compound & symmetry & system & theory & surface energy σ [J m-2] \\
\hline
NaReO4 & I41/a & (001) surface, 8.7 Å film & AM05 & 0.17 \\